Calculated properties

Q: What does PBE+D3(BJ) give for ordered BeTe0.25Se0.75 (P-43m) (remark: doubtful: it includes the strain energy of another functional's geometry)?
A: The energy of mixing from BeTe and BeSe in the F-43m structure is 30.70 meV/atom.

Q: What does PBEsol+D3 give for ordered BeTe0.75Se0.25 (P-43m) (remark: doubtful: it includes the strain energy of another functional's geometry)?
A: The energy of mixing from BeTe and BeSe in the F-43m structure is 23.15 meV/atom.